Ga1 Ge1 S3 in P3̄1m by HSE06+D3 → mass per unit volume 3.781 g/cm³, average distance from each atom to its closest neighbor 2.272 Å, length of lattice vector a 6.050 Å, mean separation ⟨d⟩ between gallium and its 6 closest neighbors 2.499 Å
Hf1 In2 Pd4 Zr1(112̄0) slab in P6̄m2, 11.2-Å-thick slab by r2SCAN+D3(BJ)+SOC → WF 4.4 eV
Cu1 Rh3 in R3̄m by HSE06 (remark: doubtful: it includes the strain energy of another functional's geometry) → E_form 0.0 eV per atom
Ag1 Ba2 in P31m, Cd substitutional on Ag (Cd_Ag) (site 1 of 2), site fraction 1/9 by PBEsol → near-Fermi-level density of states (DOS, window half-width ≈ 0.4 eV) 1.168 states/eV per atom
Bi1 Ge1 Se2 Y4 in P2/m, Sn substitutional on Bi (Sn_Bi), site fraction 1/4 by HSE06 → near-Fermi-level density of states (DOS, window half-width ≈ 0.4 eV) 0.209 states/eV per atom
Ag2 Hf1 Rb2 S4 in C222, Cs substitutional on Rb (Cs_Rb), site fraction 1/8 by r2SCAN → length of lattice vector a 6.100 Å, cell parameter along the b axis 13.57 Å, unit-cell edge length c 6.076 Å, average nearest-neighbor distance at the 18-coordinate dopant site 3.934 Å, relative variation of the volume per atom 0.919 %
Au1 Bi2 Y1 in P4/mmm, neutral Au-on-Bi antisite (Au_Bi), 32-atom host supercell, chemical potentials taken from the elemental phases by r2SCAN+rVV10 → defect formation energy -0.2 eV
MgHfAs2 in R-3m, (11-20) surface, 11.4 Å film by r2SCAN+D3(BJ) → electron affinity χ 4.3 eV
GeSi2N4 in P21/m, Sn substituting for Si (site 1 of 2), 1 in 8 by evGW@r2SCAN → calculated maximum bandgap in the neighbourhood of the Fermi energy 5.493 eV, calculated energy of the lowest unoccupied state relative to the highest occupied state 5.493 eV
Y3Ru2Al9 in Immm, neutral Al-on-Y antisite (17-fold site), 28-atom cell, from the pure elements by PET-OMat-S (machine-learned potential) → defect formation energy 2.2 eV
In4Bi3 in R-3 by HSEsol → near-Fermi-level density of states (DOS, window half-width ≈ 0.4 eV) 0.403 states/eV per atom
Mg1 Ni2 O4 in I4₁/amd, Ca substitutional on Mg (Ca_Mg), site fraction 1/4 by r2SCAN+rVV10 → energy of substitution 0.0 eV
Ba1 I1 O6 Rh1(112̄0) slab in P312, 7.9-Å-thick slab by r2SCAN → electron affinity χ 4.5 eV
Ti4Pd4Au3 in I4/mmm by PBEsol → volume per atom 16 Å^3/atom
Br4 I2 Rb2 Te1 in I4/m by HSE06 → length of lattice vector a 7.947 Å
Mo1 S4 Ta1 in P1, neutral S vacancy (V_S) (site 4 of 4), 36-atom host supercell, chemical potentials taken from the elemental phases by MACE-MPA-0 (machine-learned potential) (remark: doubtful: it includes the strain energy of another functional's geometry) → defect formation energy 2.6 eV